First-principles data

- monoclinic Y3Ga2SiGe (space group #8): DFT (r2SCAN) mean Si-site bond distance (CN = 9) 2.965 angstrom